DFT-PBEsol predicts that a thin (10-10)-oriented layer of Nb2CoAl3 (film thickness ~13 Å, plane indexed on the ordered lattice, Ti replacing the outermost Al atoms) has a work function of 3.8 eV.

optB88-vdW predicts that the (10-10) surface plane of PtAl4Si (space group R-3m, no. 166) (6.1 Å thick) has a work function of 4.6 eV.

hybrid DFT (HSE06) gives the (110) surface plane of Sc3BiTe2 (space group I4/mmm, no. 139) (8.8 Å thick) a work function of 3.2 eV.

DFT (r2SCAN) gives the (10-10) surface of Mg2PdGa3 (space group P63/mmc) (9.0 Å film) a work function of 3.9 eV.

DFT (r2SCAN) predicts that a thin (100)-oriented layer of Y2Zn2Al (slab thickness of about 10 Å, surface indexed in the ordered cell) has a work function of 3.0 eV.

Experimentally, the (110) surface of Ni (Fm-3m) has a work function of 5.04 eV (fcc, single crystal, (110) face, photoemission). DFT (r2SCAN) gives the (110) surface of Ni (space group Fm-3m) (4.9 Å film) a work function of 4.3 eV.

DFT-PBEsol predicts that the (001) surface plane of MgTbNi (space group Cmcm, no. 63) (9.9 Å thick) has a work function of 3.3 eV.

DFT (r2SCAN) predicts that the (11-20) surface of ZrPdAg (space group P63/mmc) (7.1 Å film) has a work function of 3.9 eV.

DFT-PBEsol predicts that the (110) surface plane of TiRh2Al3 (space group P4/mmm, no. 123) (6.2 Å thick) has a work function of 4.5 eV.

DFT (LDA) predicts that the (100) surface of V5Cr (space group Cmmm) (4.1 Å film) has a work function of 4.8 eV.

r2SCAN+rVV10 gives the (110) surface plane of RuNi3Al4 (space group P4/mmm, no. 123) (6.2 Å thick) a work function of 4.9 eV.

r2SCAN-L gives a (010) film of Mg3Ga2Al (about 7 Å thick ({001} on the underlying tetragonal axes)) a work function of 3.5 eV.